First-principles data

Task: estimate the r²SCAN+rVV10 result for a shorted capacitor of wurtzite AlN (0001) between RuAl(110) electrodes (8 cation planes thick, CsCl-type RuAl strained to fit the film, abrupt single-domain model) (remark: not checked against measurements; the electrode is strained by up to 6.2%; an electrode reconstructed).
Answer: normalized out-of-plane polarization P/P$_{bulk}$ in the middle of the film 101 %

Q: What does ωB97M-V//r²SCAN+rVV10 give for the etch reaction 1/2 In2O3(s) + 3 HCl(g) + NMe3(g) → InCl3(NMe3)(g) + 1.5 H2O(g) of bulk crystalline In$_2$O$_3$ in Ia-3 (remark: only r2SCAN+rVV10 has a lab check's verdict; the last uptake includes an O atom's return to its site)?
A: The energy of the overall reaction per atom removed is -1.78 eV.

Task: estimate the a collision-limit estimate on ωB97M-V//PBE0-D3(BJ) result for the gas-phase reaction IrCp(C4H6) → Ir(C4H6) + Cp (C4H6: butadiene) (remark: not checked against measurements).
Answer: log10 of an upper bound on the high-pressure rate constant in s⁻¹ at 200 °C -37.5, log10 of an upper bound on the high-pressure rate constant in s⁻¹ at 300 °C -27.3 and log10 of an upper bound on the high-pressure rate constant in s⁻¹ at 400 °C -20.1

Q: What does r²SCAN+rVV10 give for the band of the O-H stretch of hydrogen-bonded OH bonded to In and Zn (one mode per cell) on amorphous InGaZnO$_4$ with 6.9 OH/nm² (1.2 nm² cell) (remark: not checked against measurements; one small patch, and a learned potential made the glass)?
A: The infrared intensity I$_⊥$ (per cell, field perpendicular to the surface plane) is 7.8 km/mol.

Q: What does B3LYP-D4/C-PCM give for the second intermediate in the aqueous cleavage of the Si-O bond of Si(OH)2-O in the ring Si(OH)2O(SiH2O)4 (a cluster model of SiO2) by acid hydrolysis with H3O⁺ (3 further explicit waters, etchant at 1 mol/L, associative path; at this point: adduct)?
A: The d(Si–O) for the bond to the leaving group is 1.917 Å.

Q: What does r²SCAN+rVV10 give for the reaction [I]* + HfCl4 → Cl* + [I]HfCl3* at a full inhibitor layer of iodoethane (bound by EtI → C2H5* + I*; 1.7 per nm²), less one molecule per cell, on amorphous HfO$_2$ with 6.7 OH/nm² (1.19 nm² cell) (remark: not checked against measurements; one patch of a glass that a learned potential made)?
A: The apparent activation energy relative to the separated reactants is -0.34 eV, the E$_a$ from the adsorbed state is 2.16 eV and the ΔE$_{rxn}$ (separated reactants → separated products) is 0.16 eV.

Q: What does PBE0-D3(BJ) give for the gas-phase reaction P(vinyl)Cl2 → PCl2 + vinyl (remark: not checked against measurements)?
A: The bond dissociation enthalpy, ΔH_298 is 318.9 kJ/mol and the reaction entropy at 298 K and 1 bar is 178 J/(mol K).

Task: estimate the r²SCAN on r²SCAN+rVV10 geometries result for a surface Ga atom (bonded to 3 N, and to F of the adsorbate; level with the adsorbate-free surface's top heavy atom) beside reacted HF (split into F (on Ga) and H (on N)) on clean GaN(10-10) surface (coverage 1.01 per nm²) (remark: other products may be lower).
Answer: Bader charge on Ga in the ground state 1.75 e and Bader charge of Ga with the core hole (hole charge included) 2.11 e

Q: What does BEEF-vdW on rev-vdW-DF2 geometries give for an ordered monolayer of the phosphonic acid C6H7O3P (R-PO(OH)2 → RPO3* + H2, R = phenyl) on bare TiN(100) (3.2 molecules per nm², 2 per cell) (remark: this kind of calculation missed its lab check; such changes were mostly too negative)?
A: The WF shift vs. uncoated substrate is 0.74 eV.

Q: What does GGA-PBEsol give for As at an interstitial site (As$_\text{i}$) in cubic diamond (carbon) (charge +1, 2 unpaired electrons) (remark: from a small supercell, whose images affect the defect strongly)?
A: The nearest-neighbor As–C distance is 1.72 Å, the radial force constant of the shortest As–C pair is 32.8 eV/Å², the interatomic distance r(As–C) to the 2nd through 3rd closest C atoms is 1.76 Å, the As–C stretching force constant for the 2nd to 3rd nearest C atoms is 29.5 eV/Å², the d(As–C) for the 4th nearest C atom is 1.78 Å and the As–C stretching force constant for the 4th nearest C atom is 27.0 eV/Å².

Q: What does HSE06 on r²SCAN geometries give for a Zn atom (neighbours O at 1.87, 1.97, 2.01, 2.24 and 2.34 Å; nearest metal Ga at 2.84 Å; 3.97 Å from the defect) at interstitial H (charge 0; as H on metal; nearest metals Zn at 1.8 Å, Zn at 1.9 Å, Zn at 2.8 Å, Zn at 3.1 Å and Ga at 3.3 Å) in amorphous Ga-Zn oxide (Ga:Zn = 2:1) (remark: a learned potential made the glass; this form is never the stable one in HSE06)?
A: The site-projected s spin magnetisation (PAW sphere) is 0.005 electrons, the p-projected spin density integrated over the atomic PAW sphere is 0.005 electrons and the d-orbital spin population in the atom's PAW sphere is 0.007 electrons.

Task: estimate the HSE06 on r²SCAN geometries result for an O atom (bonded to 2 Ga and 1 Zn; 3.18 Å from the defect) at an O vacancy holding one H (charge +1; as H on metal; the missing O was bonded to 1 In and 2 Ga; nearest metals Ga at 1.9 Å, In at 2.5 Å, Ga at 2.9 Å, Ga at 2.9 Å and Ga at 3.3 Å) in a-InGaZnO (In:Ga:Zn = 1:4:1) (remark: such values missed their lab check; a learned potential made the glass).
Answer: ¹⁷O quadrupole coupling constant (C_Q) 6.15 MHz